DFT results

r²SCAN+rVV10 gives GeH4 on clean RuAl(110) (coverage 1.00 per nm², reacted: split into GeH2 (on Ru) and 2 × H (on Ru), 2 Ge-H bonds opened) a shortest Ge-Ru bond length between adsorbate and surface of 2.48 Å and a shortest H-Ru bond length between adsorbate and surface of 1.76 Å.